BaSr3Zr4O12 (Pm) / DFT-HSE06 / optical dielectric constant 4.07 / RI 2.02 / linear birefringence 0.010 / sub-bandgap reflectance 0.114 / high-frequency polarizability α_∞ 34.2 Å³ per formula unit
cadmium platinum oxide CdPt3O6 (Cmmm, No. 65), at 600 K / DFT-r2SCAN / κ_lat 18 W m⁻¹ K⁻¹ / lattice thermal conductivity without isotope scattering 18 W m⁻¹ K⁻¹ / lattice thermal conductivity κ_L for 100 nm grains 10 W m⁻¹ K⁻¹ / thermal diffusivity α (lattice only) 5.6 mm²/s / isochoric heat capacity per unit volume 3.24 MJ/(m³ K) / specific-heat-weighted anharmonic phonon linewidth in percent of frequency 1.1
CdAl4P4Se (R3m, No. 160) / DFT-r2SCAN / Kurtz–Perry effective second-harmonic generation coefficient d_KP 16.4 pm/V / maximum second-order NLO coefficient d for co-polarized fundamental and SH waves 25.4 pm/V / Miller coefficient 0.069 pm/V
magnesium scandium hafnium oxide MgSc2HfO6 (R3, No. 146) / DFT-r2SCAN / electron Fröhlich parameter α_e 5.06 / polaron binding energy for electrons 457 meV / averaged LO-phonon energy E_LO 84 meV